rev-vdW-DF2 predicts that TaWS4 in P-6m2 has an a-axis length of 3.244 Å, a c-axis lattice parameter of 12.27 Å, a density ρ of 7.318 g/cm^3, a ⟨dNN⟩ of 2.445 Å and an average distance between S and its 3 nearest neighbours of 2.445 Å.